DFT results

## Al5P4As (I-4)
PET-MAD-S 1.6+D3(BJ) (machine-learned potential) results
mean atomic volume: 20.7 Å³/atom